## amorphous InGaO_x (In/Ga = 1/5), O atom (of a hydroxyl; neighbours Ga at 1.87 Å (which has 5 O), In at 2.19 Å (6 O); H at 1.040 Å; 1.04 Å from the defect) at interstitial H (charge +1; as a hydroxyl; nearest metals Ga at 2.3 Å, Ga at 2.5 Å, In at 2.5 Å, Ga at 2.6 Å and Ga at 3.0 Å)
LAK ΔSCF on r²SCAN geometries results
remark: a learned potential made the glass; without the cell's charged background, about 0.2 eV higher per unit of positive charge
O 1s core-level shift (CLS) from the mean O binding energy in the pristine film: 0.27 eV

## amorphous In-Ga oxide (In:Ga = 1:1), O atom (neighbours Ga at 1.84 Å (which has 4 O), Ga at 2.08 Å (5 O), Ga at 2.18 Å (5 O), In at 2.23 Å (6 O)), defect-free, quenched sample 8
LAK ΔSCF on r²SCAN geometries results
remark: not checked against measurements; a learned potential made the glass
O 1s core-level shift (CLS) from the mean O binding energy in the pristine film: -0.21 eV

## monoclinic HfO₂(001) sandwiched between TiN(111) electrodes, O atom (bonded to 4 Hf at 2.09 to 2.29 Å; 2.4 Å from the defect's centre; 3.8 Å into the monoclinic HfO2(001) from the electrode's outer plane) at an O vacancy (4.5 Å into the monoclinic HfO2(001) from the electrode's outer plane) in a stack
LAK ΔSCF on r²SCAN geometries results
remark: atoms' shifts narrowly missed their lab check; one small model of the interface; the shift's zero is unsure by a few tenths of an eV
ΔEB(O 1s) with respect to the mean EB 3 to 5.5 Å from the metal in monoclinic HfO₂(001) without the defect: 0.57 eV

## amorphous SiO₂ capped with amorphous HfO₂, O atom (bonded to 3 Hf at 2.03 to 2.11 Å; 2.5 Å from the defect's centre; 3.4 Å into the amorphous HfO2 from the interface) at interstitial O (charge -2; 2.8 Å into the amorphous HfO2 from the interface) in a stack
r²SCAN ΔSCF on HSE06 geometries results
remark: atoms' shifts narrowly missed their lab check; one small model of the interface; includes a wider rearrangement of the stack; atoms move off their sites
O 1s chemical shift relative to the same atom in the absence of the defect: -0.14 eV

## o-Hf₀.₅Zr₀.₅O₂(100)/a-SiO₂ heterostructure, O atom (bonded to 3 Si at 1.69 to 1.78 Å; 4.2 Å from the defect's centre; 6.3 Å into the amorphous SiO2 from the other interface) at an O vacancy (charge +2; 3.0 Å into the amorphous SiO2 from the interface) in a stack
PBEsol ΔSCF on HSE06 geometries results
remark: atoms' shifts narrowly missed their lab check; one small model of the interface; the alloy is an ordered stand-in; includes this model's interface dipole
chemical shift of the O 1s line relative to its mean in defect-free orthorhombic Hf₀.₅Zr₀.₅O₂: 4.88 eV
initial-state ΔEB of O 1s relative to the mean line in orthorhombic Hf₀.₅Zr₀.₅O₂ without the defect: 3.29 eV
final-state binding-energy shift ΔE_final of O 1s w.r.t. the interior average of defect-free o-phase Hf₀.₅Zr₀.₅O₂: 1.59 eV

## alpha-Al₂O₃, Al-site Zr paired with Al-site Mg (Zr_{Al}–Mg_{Al}), charge 0, atom: O with 2 Al at 1.81 to 1.91 Å, 1 Zr at 1.95 Å and 1 Mg at 2.13 Å, 2.0 Å from the defect
r²SCAN ΔSCF results
remark: such values missed their lab check
O 1s core-electron binding energy shift (ΔCEBE) relative to the pristine lattice: -0.09 eV
initial-state O 1s binding-energy shift with respect to the pristine crystal: 0.17 eV
final-state relaxation contribution to the O 1s BE shift from the perfect-lattice value: -0.26 eV

## amorphous InZnO_x (In/Zn = 1/5), O atom (of a hydroxyl; neighbours Zn at 1.99 Å (which has 5 O), Zn at 2.03 Å (4 O), Zn at 2.15 Å (5 O); H at 0.967 Å; 0.97 Å from the defect) at interstitial H (charge +1; as a hydroxyl; nearest metals Zn at 2.2 Å, Zn at 2.3 Å, Zn at 2.5 Å, Zn at 2.8 Å and Zn at 2.9 Å)
r²SCAN ΔSCF results
remark: a learned potential made the glass; without the cell's charged background, about 0.2 eV higher per unit of positive charge
O 1s core-level shift (CLS) from the mean O binding energy in the pristine film: 1.65 eV

## HfO₂-on-SiO₂ dielectric stack on the (001) surface of silicon, O atom (bonded to 2 Si at 1.61 to 1.65 Å with an angle of 135°; 2.6 Å from the defect's centre; 0.6 Å into the Si from the Si/SiO2 interface at the channel's upper face) at interstitial O (charge 0; 1.4 Å into the amorphous SiO2 from the Si/SiO2 interface at the channel's upper face) in a stack
r²SCAN ΔSCF on HSE06 geometries results
remark: atoms' shifts narrowly missed their lab check; one small model of the interface; atoms move off their sites
O 1s chemical shift relative to the same atom in the absence of the defect: -0.68 eV